compound & space group & system & functional & result \\
\hline
HgCdTe2(11-20) surface & R3m & 9.2 Å slab & CHGNet 0.3.0 (machine-learned potential) & E_surf 0.05 J m-2 \\
wurtzite gallium monoarsenide(10-10) surface & - & 14.0 Å slab & DFT (PBE) & avg. NN distance rNN 2.459 Å; height difference between the highest and lowest nuclei in the film 12.22 Å; minimum atomic pair distance r_min 2.390 Å \\
SnPbS2 & P4/mmm & (110) surface, 14.6 Å film & DFT (PBEsol) & avg. NN distance rNN 2.758 Å; height difference between the highest and lowest nuclei in the film 11.59 Å; minimum atomic pair distance r_min 2.652 Å \\
Ti2LaKO6 & I-42m & - & HSE06 hybrid DFT & calculated Eg 3.34 eV \\